First-principles data

compound	system	method	remark	result
the aqueous cleavage of the B-O bond of BF2-OSi(OH)3 (a cluster model of borosilicate glass) by H3PO4	3 further explicit waters, etchant at 1 mol/L, associative path	PBE0-D3(BJ)/SMD//B3LYP-D4	this method missed its lab check; in ωB97M-V/SMD it lies below a neighboring minimum, so is no barrier from that side	ΔG(TS2, 2 H transfers) vs. separated reactants at 25 °C -19.8 kJ mol⁻¹
Si etch reaction in which HO2⁻(aq) cleaves the Si-Si bond of the model cluster SiH2(SiH3)-SiH3 and retains its own O-O bond	3 extra explicit H2O, [etchant] = 1 M, associative pathway	ωB97M-V/C-PCM//B3LYP-D4	this method missed its lab check; no saddle was found, so a constrained structure stands in for it	G_rel of the second TS (Si–Si bond rupture, 25 °C, zero at the isolated reactants) 54.1 kJ mol⁻¹